Computed values

ordered Mg0.5Cd0.25Hg0.25Te (#8), +2% biaxial strain in the (010) plane; GGA-PBE; lattice constant a 15.73 Å; lattice constant b 4.586 Å; lattice constant c 8.181 Å; density 4.986 g/cm³; mean distance to the nearest neighbour 2.850 Å; shortest distance from Hg to its first shell of neighbours 2.888 Å
ordered Cd0.5Hg0.5O (#123), +2.4% biaxial strain in the (001) plane; GGA-PBE; lattice constant a 3.519 Å; lattice constant c 4.687 Å; density 9.870 g/cm³; mean distance to the nearest neighbour 2.344 Å; shortest distance from O to its first shell of neighbours 2.344 Å; longest distance from O to its first shell of neighbours 2.488 Å